Computed values

Q: What does r²SCAN+rVV10 give for the reaction Hf(acac)* + 3 F* → Hf vacancy + HfF3(acac)(g) at a top Hf atom (originally bonded to 6 F; already out on the surface, 6.3 Å from its lattice site) on F-terminated m-HfO2(-111) (18.3 F nm⁻²) (1.31 nm² supercell with the surface rebuilt) (remark: not checked against measurements; the surface has many rebuilt forms, and lower ones may exist; the surface is metastable, as it has a lower form)?
A: The desorption energy of the volatile etch product is 3.36 eV.

Task: estimate the ωB97M-V//r²SCAN+rVV10 result for the reaction Hf(hfac)4* → Hf vacancy + Hf(hfac)4(g) at a top Hf atom (originally bonded to 6 F) on HfF4(-111) (1.78 nm² cell) (remark: not checked against measurements; a state may be metastable).
Answer: desorption energy of the volatile etch product 1.50 eV